r²SCAN run on Cs2O2 (Immm) finished: density ρ = 4.70 g/cm^3, energy above the convex hull of competing phases = -84 meV/atom, cohesion energy = 2.91 eV atom⁻¹ [lab value: density = 4.7 g/cm³ (orthorhombic)]
PBE run on La4SbSe2S (#139) finished: density ρ = 6.11 g/cm^3, energy above the convex hull of competing phases = 31 meV/atom, cohesion energy = 5.32 eV atom⁻¹, DOS at EF = 0.58 per eV per atom
PBE run on YHS (#194) finished: density ρ = 4.44 g/cm^3, energy above the convex hull of competing phases = 15 meV/atom, cohesion energy = 4.72 eV atom⁻¹
r²SCAN run on CuMn2O4 (Imma) finished: density ρ = 5.45 g/cm^3 [lab value: CuMn2O4 (Fd-3m): density = 5.01 g/cm³]
r²SCAN run on Fe5B3 (#140) finished: density ρ = 7.22 g/cm^3, energy above the convex hull of competing phases = 12 meV/atom, cohesion energy = 5.48 eV atom⁻¹, DOS at EF = 0.46 per eV per atom
r²SCAN run on burnt lime (CaO) (#140) finished: density ρ = 2.53 g/cm^3, energy above the convex hull of competing phases = 165 meV/atom [lab value: CaO (Fm-3m): density = 3.32 g/cm³ (theoretical density)]
r²SCAN run on YScFe4B4 (#123) finished: density ρ = 5.95 g/cm^3, energy above the convex hull of competing phases = 56 meV/atom, cohesion energy = 5.56 eV atom⁻¹, DOS at EF = 0.34 per eV per atom
PBE run on Li2CdGeS4 (Pmn21) finished: density ρ = 3.11 g/cm^3, energy above the convex hull of competing phases = -25 meV/atom, cohesion energy = 3.36 eV atom⁻¹
r²SCAN run on KTiS2 (P63/mmc) finished: density ρ = 2.99 g/cm^3, cohesion energy = 4.45 eV atom⁻¹, DOS at EF = 0.29 per eV per atom
r²SCAN run on AgRuF6 (P42/mcm) finished: density ρ = 4.85 g/cm^3, energy above the convex hull of competing phases = 7 meV/atom, cohesion energy = 3.65 eV atom⁻¹
r²SCAN+U run on Sr2TiReO6 (I4/m) finished: density ρ = 6.85 g/cm^3, DOS at EF = 0.046 per eV per atom
r²SCAN+rVV10 run on Rb2HgO2 (#139) finished: density ρ = 5.67 g/cm^3, energy above the convex hull of competing phases = -237 meV/atom, cohesion energy = 2.81 eV atom⁻¹
PBE run on TiFeH2 (#65), nonmagnetic calculation finished: density ρ = 5.89 g/cm^3, cohesion energy = 3.96 eV atom⁻¹, DOS at EF = 0.71 per eV per atom [lab value: TiFeH2 (phase not stated): density = 5.47 g/cm³]
r²SCAN run on Gd2ReRu3 (#194) finished: density ρ = 12.34 g/cm^3, energy above the convex hull of competing phases = -9 meV/atom, cohesion energy = 5.98 eV atom⁻¹, DOS at EF = 0.79 per eV per atom
r²SCAN+U run on LiV2O4 spinel finished: density ρ = 4.11 g/cm^3, DOS at EF = 0.092 per eV per atom
r²SCAN+rVV10 run on palladous chloride (PdCl2) (#12) finished: density ρ = 4.34 g/cm^3, energy above the convex hull of competing phases = 40 meV/atom, cohesion energy = 3.03 eV atom⁻¹ [lab value: PdCl2 (phase not stated): density = 4 g/cm³ (291 K), cohesive energy = 2.83 eV per atom (heats of formation)]
r²SCAN+U run on Ag2V2F15 (#10) finished: density ρ = 2.72 g/cm^3, energy above the convex hull of competing phases = 73 meV/atom, DOS at EF = 0.09 per eV per atom
r²SCAN run on Li4TeO5 (#2) finished: density ρ = 4.29 g/cm^3, cohesion energy = 4.19 eV atom⁻¹
r²SCAN run on Li2Pt (#225) finished: density ρ = 6.79 g/cm^3, cohesion energy = 3.17 eV atom⁻¹
r²SCAN+D3 run on BaCe3O4Cl4 (P4mm) finished: density ρ = 5.47 g/cm^3, DOS at EF = 0.95 per eV per atom
r²SCAN run on SrPt2As2 (P4/nmm) finished: density ρ = 10.41 g/cm^3, energy above the convex hull of competing phases = 77 meV/atom, cohesion energy = 4.62 eV atom⁻¹, DOS at EF = 0.61 per eV per atom
r²SCAN run on SrBi2O6 (#162) finished: density ρ = 6.92 g/cm^3, energy above the convex hull of competing phases = 21 meV/atom, cohesion energy = 4.09 eV atom⁻¹
r²SCAN+U run on RbMnO2 (I-42d) finished: density ρ = 4.23 g/cm^3, DOS at EF = 0.34 per eV per atom
r²SCAN run on C15 GdFe2 finished: density ρ = 8.88 g/cm^3, energy above the convex hull of competing phases = 2 meV/atom, cohesion energy = 4.45 eV atom⁻¹, DOS at EF = 0.85 per eV per atom
r²SCAN run on tetragonal lithamide finished: density ρ = 1.22 g/cm^3, energy above the convex hull of competing phases = -80 meV/atom, cohesion energy = 3.32 eV atom⁻¹ [lab value: density = 1.18 g/cm³ (tetragonal)]
r²SCAN run on lithium aluminum disulfide (LiAlS2) (#26) finished: density ρ = 2.06 g/cm^3, energy above the convex hull of competing phases = 12 meV/atom, cohesion energy = 4.23 eV atom⁻¹
PBE run on cubic double perovskite strontium gallium tantalate finished: density ρ = 6.84 g/cm^3, energy above the convex hull of competing phases = 5 meV/atom, cohesion energy = 6.02 eV atom⁻¹
r²SCAN run on KUF4 (#174) finished: density ρ = 6.35 g/cm^3, energy above the convex hull of competing phases = -35 meV/atom, cohesion energy = 5.32 eV atom⁻¹
r²SCAN run on KPtAs (#193) finished: density ρ = 6.71 g/cm^3, energy above the convex hull of competing phases = -52 meV/atom, cohesion energy = 3.72 eV atom⁻¹, DOS at EF = 0.56 per eV per atom
r²SCAN+U run on Ba2CoTaO6 (#160) finished: density ρ = 7.53 g/cm^3, energy above the convex hull of competing phases = 18 meV/atom
r²SCAN run on K2HfS3 (#15) finished: density ρ = 3.89 g/cm^3, energy above the convex hull of competing phases = 8 meV/atom, cohesion energy = 4.54 eV atom⁻¹
r²SCAN+U run on Li3Ni2CoO6 (#12) finished: density ρ = 4.83 g/cm^3, energy above the convex hull of competing phases = 39 meV/atom, DOS at EF = 0.22 per eV per atom